Simulation summary

a-InGaZnO (In:Ga:Zn = 2:1:1), O atom (neighbours Zn at 1.87 Å (which has 4 O), In at 2.16 Å (6 O), In at 2.25 Å (5 O), In at 2.26 Å (5 O); 2.75 Å from the defect) at an O vacancy (charge +2; the missing O was bonded to 3 In and 1 Zn; nearest metals In at 2.2 Å, In at 2.2 Å, In at 2.4 Å, Zn at 2.9 Å and In at 3.6 Å), 1 eV broadening, energy scale calibrated to ZnO's measured peak | LAK with a full core hole on r²SCAN geometries (remark: not checked against measurements; a learned potential made the glass; includes a lasting rearrangement of the glass) | O K-edge XAS peak cross-section (1st of 4 peaks): 0.99 Mb | O K-edge XAS peak cross-section (peak 2 of 4): 0.67 Mb | O K-edge XANES intensity at the top of peak 3 of 4 (as a cross section): 0.48 Mb | O K-edge absorption cross section at the 4th of 4 peaks: 0.50 Mb